Computed values

Compound  Case  Functional  Remark  Isotropic part of the ²⁹Si hyperfine tensor [MHz]  ²⁹Si anisotropic HFCC A_aniso (A∥ = A_iso + 2A_aniso) [MHz]
diamond cubic Si  point defect Os_i, charge -1, spin 1/2, about D2d symmetry, nucleus: Si with 4 Si at 2.30 to 2.35 Å, 4.77 Å from the atom with the most spin, mean of 4 alike  r2SCAN on HSE06 geometries  the isotropic part lacks core polarization  4.75  0.37